Task: estimate the Stillinger-Weber (force field) result for ordered Hg0.5Zn0.5S (No. 31).
Answer: Hill-averaged shear modulus G_H 23.03 GPa, modulus of elasticity (Hill average) 62.61 GPa, Hill-averaged Poisson ratio 0.359, v_L (polycrystal) 4.133 km/s, polycrystalline transverse sound velocity 1.938 km/s and elastic Debye temperature θ_D 230.6 K

Task: estimate the MACE-MPA-0 (machine-learned potential) result for V5PtC2 (No. 71).
Answer: Hill-averaged shear modulus G_H 79.62 GPa, modulus of elasticity (Hill average) 217.8 GPa, Hill-averaged Poisson ratio 0.368, v_L (polycrystal) 6.687 km/s, polycrystalline transverse sound velocity 3.055 km/s and elastic Debye temperature θ_D 453.8 K